Computed values

gas-phase reaction MoO2(OMe)2 → MoO2(OMe) + OMe / ωB97M(2)//PBE0-D3(BJ) (remark: not checked against measurements) / reaction enthalpy for bond cleavage at 298 K: 405.1 kJ/mol
the gas-phase reaction TaF5(PMe3) → TaF5 + PMe3 / CCSD(T)//PBE0-D3(BJ) (remark: not checked against measurements) / reaction enthalpy for bond cleavage at 298 K: 120.1 kJ/mol
gas-phase reaction ZnMe(OtBu) → Zn(OtBu) + Me / PBE0-D3(BJ) (remark: the same calculation in ωB97M-V missed its lab check) / reaction enthalpy for bond cleavage at 298 K: 305.7 kJ/mol / entropy change of the reaction at 298 K and 1 bar: 144 J/(mol K)
gas-phase reaction Rh(hfac)(CO)2 → Rh(hfac)(CO) + CO, hfac: hexafluoroacetylacetonato / PBE0-D3(BJ) (remark: not checked against measurements) / reaction enthalpy for bond cleavage at 298 K: 227.3 kJ/mol / entropy change of the reaction at 298 K and 1 bar: 162 J/(mol K)